First-principles data

Calculations on Mo4S5Te2Se in Pm with PBEsol (remark: doubtful: it includes the strain energy of another functional's geometry) yield an energy of mixing ΔE_mix (reference states: Mo4S5Se3 and Mo4S5Te3, both in space group Pm) of -8.064 meV/atom.